Calculated properties

Q: What does PBE+D3(BJ) give for NbRe3S4Se4 (space group #156)?
A: The volume is 18 A^3/atom.

Task: estimate the AM05 result for ordered K0.5Li0.5Te (space group #194) (at 6 GPa).
Answer: volume 28 A^3/atom